Calculated properties

According to anisotropic Eliashberg theory in r²SCAN, Ti4InN3 [P63/mmc] has an anisotropic Eliashberg Tc (r2SCAN, with any spin-orbit correction) of 0.0 K.
According to anisotropic Eliashberg theory in r²SCAN, Zr3ON [C2/m] (spin-orbit: if heavy) has an anisotropic Eliashberg Tc (r2SCAN, with any spin-orbit correction) of 4.4 K.
According to anisotropic Eliashberg theory in r²SCAN, Zn3Mg2Sr [P6/mmm] (spin-orbit: if heavy) has an anisotropic Eliashberg Tc (r2SCAN, with any spin-orbit correction) of 2.1 K.
At the anisotropic Eliashberg theory in r²SCAN level, Ti5CN4 [R-3m] shows an anisotropic Eliashberg Tc (r2SCAN, with any spin-orbit correction) of 8.4 K.
According to anisotropic Eliashberg theory in r²SCAN, D022-Ga3Ti has an anisotropic Eliashberg Tc (r2SCAN, with any spin-orbit correction) of 0.0 K.
At the anisotropic Eliashberg theory in r²SCAN level, ZnLa6Si2 [Ama2] (spin-orbit: if heavy) shows an anisotropic Eliashberg Tc (r2SCAN, with any spin-orbit correction) of 8.0 K.
According to anisotropic Eliashberg theory in r²SCAN, Y3Pd20P6 [Fm-3m] has an anisotropic Eliashberg Tc (r2SCAN, with any spin-orbit correction) of 1.0 K.
At the anisotropic Eliashberg theory in r²SCAN level, Nb2TiC3 [C2/m] shows an anisotropic Eliashberg Tc (r2SCAN, with any spin-orbit correction) of 8.3 K.
According to anisotropic Eliashberg theory in r²SCAN, Ru6Nb2B [Fm-3m] has an anisotropic Eliashberg Tc (r2SCAN, with any spin-orbit correction) of 1.2 K.
According to anisotropic Eliashberg theory in r²SCAN, Ru2Sc [P63/mmc] has an anisotropic Eliashberg Tc (r2SCAN, with any spin-orbit correction) of 8.9 K.
At the anisotropic Eliashberg theory in r²SCAN level, Al2La2Ge3 [C2/m] shows an anisotropic Eliashberg Tc (r2SCAN, with any spin-orbit correction) of 2.5 K.
At the anisotropic Eliashberg theory in r²SCAN level, In3ZnZr2 [I-4m2] (spin-orbit: if heavy) shows an anisotropic Eliashberg Tc (r2SCAN, with any spin-orbit correction) of 0.0 K.
At the anisotropic Eliashberg theory in r²SCAN level, Pd3Sc2Y [P4/mmm] shows an anisotropic Eliashberg Tc (r2SCAN, with any spin-orbit correction) of 0.1 K.
At the anisotropic Eliashberg theory in r²SCAN level, L21 GaVRu2 shows an anisotropic Eliashberg Tc (r2SCAN, with any spin-orbit correction) of 0.0 K.
According to anisotropic Eliashberg theory in r²SCAN, Ti2La3N6 [I4/mmm] has an anisotropic Eliashberg Tc (r2SCAN, with any spin-orbit correction) of 0.0 K.
At the anisotropic Eliashberg theory in r²SCAN level, CsCl-type RhMg [Pm-3m] shows an anisotropic Eliashberg Tc (r2SCAN, with any spin-orbit correction) of 0.0 K.